First-principles data

According to BEEF-vdW, Cu substituting for Cd (site 2 of 3) in Cd3ZnSe2Te2 (space group Pm) (1 in 12) has a substitutional energy of 1.5 eV. According to HSE, substitutional molybdenum on the zirconium site (Mo_{Zr}) (site 1 of 4) in Ti₃Zr₅N₈ (space group Cmm2) (1-in-10 replacement) has a substitutional energy of 2.9 eV.